{"formula": "monoclinic Sr3Sc2MoO9", "sg": "No. 12", "xc": "DFT-r2SCAN", "remark": "has imaginary modes", "largest imaginary phonon frequency [cm⁻¹]": -49, "maximum phonon wavenumber [cm⁻¹]": 820}